According to GGA-PBE, BaSrHf2O6 (Cmmm) has a ΔH_f of -3.4 eV atom⁻¹.
At the GGA-PBE level, ordered NbAs0.5P0.5 (Imm2, #44) (remark: doubtful: it includes the strain energy of another functional's geometry) shows a ΔH_f of -0.8 eV atom⁻¹.
At the optB88-vdW level, intermetallic Fe7Co5NiPt (Amm2, #38) (remark: doubtful: it includes the strain energy of another functional's geometry) shows a ΔH_f of 0.0 eV atom⁻¹.
According to PET-OMat-S (machine-learned potential), Ga2AlAs3 (P3m1) has a ΔH_f of -0.4 eV atom⁻¹.
According to GGA-PBEsol, CaO4S (F-43m, #216) has a ΔH_f of -2.2 eV atom⁻¹. When CaO4S (insoluble anhydrite, Cmcm) is measured, the formation enthalpy is -1434.1 kJ/mol (298.15 K).
At the GGA-PBEsol level, NaCl-type IK shows a ΔH_f of -1.6 eV atom⁻¹. As measured, it has a formation enthalpy of -327.6 kJ/mol (NaCl type, 298 K).
At the GGA-PBEsol level, SnSi2S3O3 (P1) shows a ΔH_f of -1.4 eV atom⁻¹.
At the optB88-vdW level, NbWS4 (Cm) shows a ΔH_f of -1.2 eV atom⁻¹.